DFT results

PtIn2 [Fm-3m], r2SCAN structure
functional: r2SCAN+SOC
areal ballistic conductance for transport normal to the (001) plane: 0.769 ×10¹⁵ S/m²
areal ballistic conductance for transport normal to the (110) plane: 0.745 ×10¹⁵ S/m²
areal ballistic conductance for transport normal to the (111) plane: 0.783 ×10¹⁵ S/m²

C15 Al$_2$Y
functional: RPBE
remark: not checked against measurements
areal ballistic conductance for transport normal to the (001) plane: 0.424 ×10¹⁵ S/m²
areal ballistic conductance for transport normal to the (110) plane: 0.434 ×10¹⁵ S/m²
areal ballistic conductance for transport normal to the (111) plane: 0.428 ×10¹⁵ S/m²
⟨G/A⟩ in the ballistic limit, averaged over all plane normals: 0.433 ×10¹⁵ S/m²

B$_6$C$_3$Nb$_7$ [#65], DFT-r2SCAN optimised structure, a$_0$ < c$_0$ < b$_0$
functional: r2SCAN+SOC
areal ballistic conductance for transport normal to the (001) plane: 0.336 ×10¹⁵ S/m²
areal ballistic conductance for transport normal to the (100) plane: 0.349 ×10¹⁵ S/m²
areal ballistic conductance for transport normal to the (010) plane: 0.170 ×10¹⁵ S/m²
areal ballistic conductance for transport normal to the (110) plane: 0.348 ×10¹⁵ S/m²
areal ballistic conductance for transport normal to the (101) plane: 0.337 ×10¹⁵ S/m²
areal ballistic conductance for transport normal to the (011) plane: 0.335 ×10¹⁵ S/m²

C15 Ir$_2$Lu, at the r2SCAN equilibrium geometry
functional: r2SCAN
areal ballistic conductance for transport normal to the (001) plane: 0.354 ×10¹⁵ S/m²
areal ballistic conductance for transport normal to the (110) plane: 0.339 ×10¹⁵ S/m²
areal ballistic conductance for transport normal to the (111) plane: 0.340 ×10¹⁵ S/m²

α-NbPt$_3$, DFT-r2SCAN optimised structure, a$_0$ < c$_0$ < b$_0$
functional: PBEsol
areal ballistic conductance for transport normal to the (001) plane: 0.329 ×10¹⁵ S/m²
areal ballistic conductance for transport normal to the (100) plane: 0.559 ×10¹⁵ S/m²
areal ballistic conductance for transport normal to the (010) plane: 0.574 ×10¹⁵ S/m²
areal ballistic conductance for transport normal to the (110) plane: 0.568 ×10¹⁵ S/m²
areal ballistic conductance for transport normal to the (101) plane: 0.487 ×10¹⁵ S/m²
areal ballistic conductance for transport normal to the (011) plane: 0.475 ×10¹⁵ S/m²

Au$_2$La [#191], at the r2SCAN equilibrium geometry
functional: r2SCAN
remark: the lattice has imaginary phonons at 295 K in one or more functionals
areal ballistic conductance for transport normal to the (0001) plane: 0.467 ×10¹⁵ S/m²
areal ballistic conductance for transport normal to the (10$\bar{1}$0) plane: 0.634 ×10¹⁵ S/m²
areal ballistic conductance for transport normal to the (11$\bar{2}$0) plane: 0.649 ×10¹⁵ S/m²
areal ballistic conductance for transport normal to the (10$\bar{1}$1) plane: 0.586 ×10¹⁵ S/m²

Ga$_3$Nb$_5$ [#140], at the r2SCAN equilibrium geometry
functional: PBEsol
areal ballistic conductance for transport normal to the (001) plane: 0.449 ×10¹⁵ S/m²
areal ballistic conductance for transport normal to the (100) plane: 0.257 ×10¹⁵ S/m²
areal ballistic conductance for transport normal to the (110) plane: 0.257 ×10¹⁵ S/m²
areal ballistic conductance for transport normal to the (101) plane: 0.432 ×10¹⁵ S/m²
areal ballistic conductance for transport normal to the (111) plane: 0.415 ×10¹⁵ S/m²

La$_{10}$O$_3$Si$_8$ [#191], at the r2SCAN equilibrium geometry
functional: LAK
areal ballistic conductance for transport normal to the (0001) plane: 0.198 ×10¹⁵ S/m²
areal ballistic conductance for transport normal to the (10$\bar{1}$0) plane: 0.186 ×10¹⁵ S/m²
areal ballistic conductance for transport normal to the (11$\bar{2}$0) plane: 0.185 ×10¹⁵ S/m²
areal ballistic conductance for transport normal to the (10$\bar{1}$1) plane: 0.210 ×10¹⁵ S/m²

ScCuSi [Pnma], r2SCAN structure, axes b < a < c
functional: r2SCAN
areal ballistic conductance for transport normal to the (001) plane: 0.244 ×10¹⁵ S/m²
areal ballistic conductance for transport normal to the (100) plane: 0.156 ×10¹⁵ S/m²
areal ballistic conductance for transport normal to the (010) plane: 0.246 ×10¹⁵ S/m²
areal ballistic conductance for transport normal to the (110) plane: 0.229 ×10¹⁵ S/m²
areal ballistic conductance for transport normal to the (101) plane: 0.208 ×10¹⁵ S/m²
areal ballistic conductance for transport normal to the (011) plane: 0.241 ×10¹⁵ S/m²

NbNiSi [#62], r²SCAN meta-GGA geometry, axes labelled c, a, b from longest to shortest
functional: r2SCAN+SOC
areal ballistic conductance for transport normal to the (001) plane: 0.394 ×10¹⁵ S/m²
areal ballistic conductance for transport normal to the (100) plane: 0.497 ×10¹⁵ S/m²
areal ballistic conductance for transport normal to the (010) plane: 0.338 ×10¹⁵ S/m²
areal ballistic conductance for transport normal to the (110) plane: 0.375 ×10¹⁵ S/m²
areal ballistic conductance for transport normal to the (101) plane: 0.457 ×10¹⁵ S/m²
areal ballistic conductance for transport normal to the (011) plane: 0.359 ×10¹⁵ S/m²

Ge$_5$Ir$_3$Y$_2$ [#72], after r2SCAN structural relaxation, unit cell with c < a < b
functional: PBEsol
areal ballistic conductance for transport normal to the (111) plane: 0.255 ×10¹⁵ S/m²

Pt3Al [P4/mbm], r2SCAN structure
functional: LAK
areal ballistic conductance for transport normal to the (001) plane: 0.410 ×10¹⁵ S/m²
areal ballistic conductance for transport normal to the (100) plane: 0.552 ×10¹⁵ S/m²
areal ballistic conductance for transport normal to the (110) plane: 0.560 ×10¹⁵ S/m²
areal ballistic conductance for transport normal to the (101) plane: 0.533 ×10¹⁵ S/m²
areal ballistic conductance for transport normal to the (111) plane: 0.542 ×10¹⁵ S/m²

Cu$_2$GeLi [#225]
functional: RPBE
remark: not checked against measurements
areal ballistic conductance for transport normal to the (001) plane: 0.775 ×10¹⁵ S/m²
areal ballistic conductance for transport normal to the (110) plane: 0.749 ×10¹⁵ S/m²
areal ballistic conductance for transport normal to the (111) plane: 0.762 ×10¹⁵ S/m²
⟨G/A⟩ in the ballistic limit, averaged over all plane normals: 0.761 ×10¹⁵ S/m²

S-phase Al$_2$CuMg
functional: HSE06
remark: not checked against measurements
areal ballistic conductance for transport normal to the (111) plane: 0.652 ×10¹⁵ S/m²
⟨G/A⟩ in the ballistic limit, averaged over all plane normals: 0.615 ×10¹⁵ S/m²

A15 GeMo$_3$
functional: r2SCAN
remark: not checked against measurements
areal ballistic conductance for transport normal to the (001) plane: 0.820 ×10¹⁵ S/m²
areal ballistic conductance for transport normal to the (110) plane: 0.784 ×10¹⁵ S/m²
areal ballistic conductance for transport normal to the (111) plane: 0.784 ×10¹⁵ S/m²
⟨G/A⟩ in the ballistic limit, averaged over all plane normals: 0.797 ×10¹⁵ S/m²

Mo$_6$NaSe$_8$ [#148], at the r2SCAN equilibrium geometry
functional: PBEsol
areal ballistic conductance for transport normal to the (0001) plane: 0.130 ×10¹⁵ S/m²
areal ballistic conductance for transport normal to the (10$\bar{1}$0) plane: 0.184 ×10¹⁵ S/m²
areal ballistic conductance for transport normal to the (11$\bar{2}$0) plane: 0.177 ×10¹⁵ S/m²
areal ballistic conductance for transport normal to the (10$\bar{1}$1) plane: 0.160 ×10¹⁵ S/m²